DFT results

Calculations on Ca₂TiMnO₆ in P4/mmm, tetragonal (at a pressure of 4 GPa) with revPBE (remark: not the ground state) yield a computed band gap of 0.00 eV.

In experiments on GaN (F-43m), the band gap is 3.3 eV (zincblende, low temperature). With GW (G0W0 from PBE), we obtain for zincblende GaN in F-43m, cubic a computed band gap of 2.60 eV.